body-centered cubic lithium, body-centred cubic before optimization
functional: GGA-PBEsol
D(E) averaged from about 0.4 eV below to about 0.4 eV above E$_F$: 0.483 states/eV per atom
Voigt–Reuss–Hill shear modulus: 4.18 GPa
Hill Young's modulus E$_H$: 11.36 GPa
elastic constant C$_{11}$: 14.50 GPa
elastic constant C$_{12}$: 13.05 GPa
elastic constant C$_{44}$: 10.71 GPa
experiment: shear modulus = 4.24 GPa, Young's modulus = 11.47 GPa (bcc, 83 K), C11 = 13.5 GPa (cubic, single crystal, 298 K, adiabatic), C12 = 11.4 GPa (bcc, 298 K), C44 = 8.8 GPa (bcc, 298 K)

Si$_8$C$_5$Ge$_3$ (Cm), +2.4% [001] uniaxial strain
functional: GGA-PBEsol
D(E) averaged from about 0.4 eV below to about 0.4 eV above E$_F$: 0.157 states/eV per atom
E$_{strain}$: 5.354 meV per atom
axial stress under uniaxial loading (tensile positive): 5.204 GPa

ordered Ta$_{0.5}$Nb$_{1.5}$SiC$_3$ (P3m1)
functional: LDA
D(E) averaged from about 0.4 eV below to about 0.4 eV above E$_F$: 0.387 states/eV per atom

AuInO (Cmme)
functional: GGA-PBE
D(E) averaged from about 0.4 eV below to about 0.4 eV above E$_F$: 0.117 states/eV per atom